DFT results

With r²SCAN+rVV10, we obtain for V_Se[0] in InLiSiSe₄ (No. 82) a change of the net moment by a vacancy of 0.00 μB.